{"formula": "SnBiSbSe4", "case": "nanosheet", "xc": "DFT-HSE06", "calculated band-gap energy [eV]": 0.72}
{"formula": "Al2O3", "sg": "Pna21", "case": "-1% biaxial strain in the (001) plane", "xc": "DFT-r2SCAN", "calculated band-gap energy [eV]": 6.11, "experiment": "unstrained Al2O3 (sapphire, R-3c): band gap = 9.0 eV"}